First-principles data

non-crystalline Si3N4 with 4.3 surface NH2 and 4.3 surface NH per square nanometer, methoxo(methyl)bis(methylcyclopentadienyl)hafnium adsorbed on a full inhibitor layer of acetic acid (bound by AcOH + NH2* → C2H3O2* + NH3; 4.3 per nm²), 1.16 nm² surface unit cell by transition-state theory on optB88-vdW//r2SCAN+rVV10 (remark: not checked against measurements; one patch of a glass that a learned potential made; the slab has a lower form; with estimated vibrations) => Arrhenius activation energy of molecular desorption (250 °C) 1.00 eV, log10 of the rate constant of molecular desorption in s⁻¹ (150 °C) 6.8, log10 of the rate constant of molecular desorption in s⁻¹ (250 °C) 9.1, log10 of the rate constant of molecular desorption in s⁻¹ (350 °C) 10.7
amorphous HfO2 with 6.7 OH/nm², H2O adsorbed on a full inhibitor layer of ethanol (bound by EtOH + OH* → C2H5O* + H2O; 5.9 per nm²), 1.19 nm² surface unit cell by transition-state theory on ωB97M-V//r2SCAN+rVV10 (remark: r2SCAN+rVV10 missed its lab check on layers' densities and losses; one patch of a glass that a learned potential made; the reference surface relaxed to a lower form) => Arrhenius activation energy of molecular desorption (250 °C) 1.03 eV, log10 of the rate constant of molecular desorption in s⁻¹ (150 °C) 4.3, log10 of the rate constant of molecular desorption in s⁻¹ (250 °C) 6.7, log10 of the rate constant of molecular desorption in s⁻¹ (350 °C) 8.2, log10 of the rate constant of molecular desorption in s⁻¹ (450 °C) 9.4
amorphous TiO2 with 4.1 OH per nm², acetylacetone (enol) adsorbed, 1.46 nm² cell by transition-state theory on rev-vdW-DF2//r2SCAN+rVV10 (remark: not checked against measurements; one patch of a glass that a learned potential made) => Arrhenius activation energy of molecular desorption (250 °C) 0.87 eV, log10 of the rate constant of molecular desorption in s⁻¹ (150 °C) 8.1, log10 of the rate constant of molecular desorption in s⁻¹ (250 °C) 10.1, log10 of the rate constant of molecular desorption in s⁻¹ (350 °C) 11.4, log10 of the rate constant of molecular desorption in s⁻¹ (450 °C) 12.3
amorphous WO3 with 4.1 × 10¹⁴ OH/cm² (model of W native oxide), bis(cyclopentadienyl)dihydridomolybdenum adsorbed, 1.46 nm² surface unit cell by transition-state theory on r2SCAN+rVV10 (remark: not checked against measurements; one patch of a glass that a learned potential made) => Arrhenius activation energy of molecular desorption (250 °C) 1.21 eV, log10 of the prefactor of molecular desorption in s⁻¹ (250 °C) 17.6, log10 of the rate constant of molecular desorption in s⁻¹ (150 °C) 3.1, log10 of the rate constant of molecular desorption in s⁻¹ (250 °C) 5.9, log10 of the rate constant of molecular desorption in s⁻¹ (350 °C) 7.8, log10 of the rate constant of molecular desorption in s⁻¹ (450 °C) 9.1
bare (010) surface plane of NiSi (Pnma indexing, shortest cell edge along b), MoCl5 adsorbed, 1.13 nm² surface unit cell by transition-state theory on rev-vdW-DF2//r2SCAN+rVV10 (remark: not checked against measurements; the slab has a lower form) => Arrhenius activation energy of molecular desorption (250 °C) 3.72 eV, log10 of the rate constant of molecular desorption in s⁻¹ (150 °C) -25.4, log10 of the rate constant of molecular desorption in s⁻¹ (250 °C) -16.9, log10 of the rate constant of molecular desorption in s⁻¹ (350 °C) -11.2, log10 of the rate constant of molecular desorption in s⁻¹ (450 °C) -7.1
α-cristobalite SiO2(101) with 4.9 single silanols per nm², MoCl5 adsorbed, 1.63 nm² cell by transition-state theory on optB88-vdW//r2SCAN+rVV10 (remark: not checked against measurements; includes a surface proton's move) => Arrhenius activation energy of molecular desorption (250 °C) 1.05 eV, log10 of the rate constant of molecular desorption in s⁻¹ (150 °C) 6.2, log10 of the rate constant of molecular desorption in s⁻¹ (250 °C) 8.6, log10 of the rate constant of molecular desorption in s⁻¹ (350 °C) 10.2, log10 of the rate constant of molecular desorption in s⁻¹ (450 °C) 11.4
bare TiN(100), MoCl5 adsorbed on a full inhibitor layer of ethanol (bound by EtOH → C2H5O* + ½ H2; 6.7 per nm²), less one molecule per cell,, 1.78 nm² cell by transition-state theory on r2SCAN+rVV10 (remark: not checked against measurements; with estimated vibrations) => Arrhenius activation energy of molecular desorption (400 °C) 3.02 eV, log10 of the prefactor of molecular desorption in s⁻¹ (400 °C) 19.3, log10 of the rate constant of molecular desorption in s⁻¹ (250 °C) -9.8, log10 of the rate constant of molecular desorption in s⁻¹ (400 °C) -3.3, log10 of the rate constant of molecular desorption in s⁻¹ (550 °C) 0.8
amorphous Al2O3 with 7.2 OH/nm², tetrakis(dimethylamido)hafnium adsorbed on a full inhibitor layer of ethanol (bound by EtOH + OH* → C2H5O* + H2O; 5.4 per nm²), 1.11 nm² surface unit cell by transition-state theory on ωB97M-V//r2SCAN+rVV10 (remark: not checked against measurements; one patch of a glass that a learned potential made; the slab has a lower form; with estimated vibrations) => Arrhenius activation energy of molecular desorption (250 °C) 0.82 eV, log10 of the rate constant of molecular desorption in s⁻¹ (150 °C) 9.3, log10 of the rate constant of molecular desorption in s⁻¹ (250 °C) 11.2, log10 of the rate constant of molecular desorption in s⁻¹ (350 °C) 12.5
bare Ru(0001), MoO2Cl2 adsorbed on a full inhibitor layer of bis(dimethylamino)dimethylsilane (bound by SiMe2(NMe2)2 → SiC6H17N2* + ½ H2; 1.9 per nm²), 1.57 nm² cell by transition-state theory on optB88-vdW//r2SCAN+rVV10 (remark: not checked against measurements; it binds more strongly between the inhibitors; the adsorbed precursor is ionized, so this holds only at about one per cell; with estimated vibrations) => Arrhenius activation energy of molecular desorption (400 °C) 0.91 eV, log10 of the rate constant of molecular desorption in s⁻¹ (250 °C) 7.7, log10 of the rate constant of molecular desorption in s⁻¹ (400 °C) 9.6, log10 of the rate constant of molecular desorption in s⁻¹ (550 °C) 10.9
clean (110) surface of tungsten, bis(cyclopentadienyl)dimethylhafnium adsorbed on a full inhibitor layer of butanethiol (bound by BuSH → C4H9* + S* + ½ H2; 2.7 per nm²), less one molecule per cell,, 1.48 nm² surface unit cell by transition-state theory on r2SCAN+rVV10 (remark: not checked against measurements; with estimated vibrations) => Arrhenius activation energy of molecular desorption (250 °C) 1.40 eV, log10 of the prefactor of molecular desorption in s⁻¹ (250 °C) 20.9, log10 of the rate constant of molecular desorption in s⁻¹ (150 °C) 4.2, log10 of the rate constant of molecular desorption in s⁻¹ (250 °C) 7.4, log10 of the rate constant of molecular desorption in s⁻¹ (350 °C) 9.5
AlN(0001), with NH2 on three in four of the top Al atoms and NH3 on the rest, RuO4 adsorbed, 1.00 nm² cell by transition-state theory on r2SCAN+rVV10 (remark: not checked against measurements; the polar slab has an unscreened field) => Arrhenius activation energy of molecular desorption (250 °C) 0.39 eV, log10 of the prefactor of molecular desorption in s⁻¹ (250 °C) 15.1, log10 of the rate constant of molecular desorption in s⁻¹ (150 °C) 10.5, log10 of the rate constant of molecular desorption in s⁻¹ (250 °C) 11.4, log10 of the rate constant of molecular desorption in s⁻¹ (350 °C) 12.0, log10 of the rate constant of molecular desorption in s⁻¹ (450 °C) 12.4
clean (111) surface of copper, diethyl sulfide adsorbed, 0.88 nm² surface unit cell by transition-state theory on rev-vdW-DF2//r2SCAN+rVV10 (remark: this method missed its lab check on desorption) => Arrhenius activation energy of molecular desorption (250 °C) 0.86 eV, log10 of the rate constant of molecular desorption in s⁻¹ (150 °C) 6.3, log10 of the rate constant of molecular desorption in s⁻¹ (250 °C) 8.3, log10 of the rate constant of molecular desorption in s⁻¹ (350 °C) 9.6, log10 of the rate constant of molecular desorption in s⁻¹ (450 °C) 10.5
hydroxylated (-111) surface of monoclinic ZrO2, with 4.5 bridging OH groups per nm², MoO2Br2 adsorbed, 1.33 nm² surface unit cell by transition-state theory on ωB97M-V//r2SCAN+rVV10 (remark: not checked against measurements; includes a rearrangement of the surface; the adsorbed molecule has a nearly broken bond) => Arrhenius activation energy of molecular desorption (250 °C) 2.66 eV, log10 of the rate constant of molecular desorption in s⁻¹ (150 °C) -13.6, log10 of the rate constant of molecular desorption in s⁻¹ (250 °C) -7.5, log10 of the rate constant of molecular desorption in s⁻¹ (350 °C) -3.4, log10 of the rate constant of molecular desorption in s⁻¹ (450 °C) -0.5
clean (110) surface of molybdenum, CF3C2H4SH adsorbed, 1.12 nm² surface unit cell by transition-state theory on rev-vdW-DF2//r2SCAN+rVV10 (remark: this method missed its lab check on desorption) => Arrhenius activation energy of molecular desorption (250 °C) 1.62 eV, log10 of the rate constant of molecular desorption in s⁻¹ (150 °C) -0.8, log10 of the rate constant of molecular desorption in s⁻¹ (250 °C) 2.9, log10 of the rate constant of molecular desorption in s⁻¹ (350 °C) 5.4, log10 of the rate constant of molecular desorption in s⁻¹ (450 °C) 7.2
wz-CoO(0001) with 5.7 bridging OH nm⁻², as a model of the native oxide on cobalt, bis(cyclopentadienyl)ruthenium adsorbed, 1.40 nm² surface unit cell by transition-state theory on optB88-vdW//r2SCAN+rVV10 (remark: not checked against measurements; this method nearly closes the oxide's gap) => Arrhenius activation energy of molecular desorption (250 °C) 0.67 eV, log10 of the rate constant of molecular desorption in s⁻¹ (150 °C) 8.3, log10 of the rate constant of molecular desorption in s⁻¹ (250 °C) 9.8, log10 of the rate constant of molecular desorption in s⁻¹ (350 °C) 10.9, log10 of the rate constant of molecular desorption in s⁻¹ (450 °C) 11.6
model ruthenium native oxide, disordered RuO2 on Ru(0001), OH density 3.8 per nm², HfCl4 adsorbed on a full inhibitor layer of bis(dimethylamino)dimethylsilane (bound by SiMe2(NMe2)2 + H* → SiC4H12N* + C2H7N; 1.9 per nm²), less one molecule per cell,, 1.57 nm² surface unit cell by transition-state theory on r2SCAN+rVV10 (remark: not checked against measurements; one patch of a glass that a learned potential made; with estimated vibrations) => Arrhenius activation energy of molecular desorption (250 °C) 2.00 eV, log10 of the prefactor of molecular desorption in s⁻¹ (250 °C) 18.7, log10 of the rate constant of molecular desorption in s⁻¹ (150 °C) -5.1, log10 of the rate constant of molecular desorption in s⁻¹ (250 °C) -0.5, log10 of the rate constant of molecular desorption in s⁻¹ (350 °C) 2.5